Cu₅AgAl₂ (space group P4/mmm)
functional: r2SCAN+SOC
formation enthalpy: -0.12 eV/atom

GaZn₂Rh (space group P4/mmm)
functional: SCAN
remark: doubtful: it includes the strain energy of another functional's geometry
formation enthalpy: -0.33 eV/atom

Au₃Ti₂Mg (space group P4/mmm)
functional: SOGGA
formation enthalpy: -0.44 eV/atom

B₄Al₃NP₆ (space group R3m)
functional: SevenNet-0 (machine-learned potential)
formation enthalpy: -0.37 eV/atom

Pb₄SSeTe₂ (space group P3m1)
functional: TM
formation enthalpy: -0.27 eV/atom

Cd₃HgSTe₃ (space group R3m)
functional: DFT-HSE06
formation enthalpy: -0.53 eV/atom

AlB₅P₅As (space group Pm)
functional: DFT (LDA)
remark: doubtful: it includes the strain energy of another functional's geometry
formation enthalpy: -0.21 eV/atom

Bi₅AlIn₄ (space group I4̄)
functional: DFT-r2SCAN
formation enthalpy: -0.07 eV/atom

Nb₄SrBaO₁₂ (space group P2/m)
functional: WC
remark: doubtful: it includes the strain energy of another functional's geometry
formation enthalpy: -3.02 eV/atom

AlIn₅Sb₃As₃ (space group P3m1)
functional: DFT-HSE06
formation enthalpy: -0.28 eV/atom

Nb2V4N3 (space group C2)
functional: DFT-r2SCAN
formation enthalpy: -1.02 eV/atom

FeScBa₂O₆ (space group Fm3̄m)
functional: DFT-PBEsol
remark: not the ground state
formation enthalpy: -2.59 eV/atom

Sn₂GePb₅ (space group Pm)
functional: DFT-r2SCAN
formation enthalpy: 0.16 eV/atom

GaAlSc (space group I4/mmm)
functional: SG4
formation enthalpy: -0.56 eV/atom

Sn₇Ge₉ (space group P3m1)
functional: DFT-PBEsol
formation enthalpy: 0.07 eV/atom

Ni₂Cu₂PdSc (space group Imm2)
functional: AM05
formation enthalpy: -0.37 eV/atom

Pt₃ScLu₂Li₃Ge₃ (space group Imm2)
functional: DFT-HSE06
formation enthalpy: -0.98 eV/atom

Ca₄TeSI₂ (space group P2/m)
functional: r2SCAN-L
remark: doubtful: it includes the strain energy of another functional's geometry
formation enthalpy: -1.63 eV/atom

Cu₄Sc₃Y (space group P4/mmm)
functional: MS-B86bl
remark: doubtful: it includes the strain energy of another functional's geometry
formation enthalpy: -0.27 eV/atom

Ir₃Se₈ (space group R3̄)
functional: DFT-PBEsol
formation enthalpy: -0.33 eV/atom

Sc2B3N5 (space group Imm2)
functional: optB88-vdW
remark: doubtful: it includes the strain energy of another functional's geometry
formation enthalpy: -1.21 eV/atom

In₂OTe₂ (space group I4₁md)
functional: DFT-HSE06
formation enthalpy: -0.58 eV/atom

Cu₂Zr₃Hf (space group P4mm)
functional: DFT-HSE06
formation enthalpy: -0.13 eV/atom

ZnC₄H₄O₄ (space group C2)
functional: DFT-r2SCAN
formation enthalpy: -0.85 eV/atom